DFT results

- bare (100) face of MgO, surface Mg atom (bonded to 5 O, and to F of the adsorbate; level with the adsorbate-free surface's top heavy atom; one of 4 alike) beside intact adsorbed SiF4, surface coverage 0.71 nm⁻²: PBEsol ΔSCF on r²SCAN+rVV10 geometries (remark: its lab check passed, but had no case like this) core-level Mg 2p3/2 binding-energy shift (relative to the substrate's own line) 0.95 eV